Calculated properties

| formula | symmetry | case | functional | remark | result |
|---|---|---|---|---|---|
| Cs2Ba2AsSb | P4mm | - | DFT-LDA | - | hole conductivity effective mass (directional harmonic mean) 0.788 m_0 |
| CdMg7S6Se2 | P3m1 | - | mBJ | - | hole conductivity effective mass (directional harmonic mean) 0.844 m_0 |
| C22H12S4 | P-1 | at 2 GPa | SCC-DFTB+LJ (tight binding) | doubtful | hole conductivity effective mass (directional harmonic mean) 3.692 m_0 |
| Mg2ZrGeO6 | R3 | - | r2SCAN meta-GGA | - | hole conductivity effective mass (directional harmonic mean) 2.714 m_0; Hill-averaged shear modulus GH 105.5 GPa; E_VRH 267.8 GPa; C11 344.3 GPa; C12 133.6 GPa |